Sc-Fe-Pt compound Sc$_{2}$FePt (Fm$\bar{3}$m, cubic), aluminum at the iron position, 1 in 8 by BLYP (remark: doubtful: it includes the strain energy of another functional's geometry) -> ΔE$_{sub}$ -0.57 eV